First-principles data

Sr₄PN₃ (space group Cm, No. 8) by HSE06 (remark: doubtful: the cell and its end members may not have kept one structure) => enthalpy of mixing ΔH_mix from the C2/m end members SrN and SrP 15.91 meV per atom